| Compound | Space group | Case | Method | Remark | d_min(Ir–Ir) at peak stress (neighbor pairs of the unstrained lattice) [Å] | Longest Ir–Ir bond length at peak stress (bonds as defined in the unstrained crystal) [Å] |
|---|---|---|---|---|---|---|
| Ir | #225 | in shear on (111) along [11-2], other stresses relaxed | r²SCAN | past the first instability in r2SCAN | 2.68 | 2.95 |